{"compound": "rutile tin(IV) oxide", "space_group": "P42/mnm", "system": "point defect Na_Sn, defect charge of -3", "method": "HSE06", "on-site force constant of Na (softest direction) [eV/Å²]": 5.0, "on-site force constant of Na (intermediate direction) [eV/Å²]": 8.0, "on-site force constant of Na (stiffest direction) [eV/Å²]": 9.5}
{"compound": "gaseous Al(N(CH3)2)2(CH3)", "method": "PBE0-D3(BJ)", "Al-C distance (centre to ligand) [Å]": 1.952, "Al-N distance (centre to ligand) [Å]": 1.782, "intrinsic atomic orbital charge on the central Al [e]": 1.16, "Bader charge on the central Al [e]": 2.38}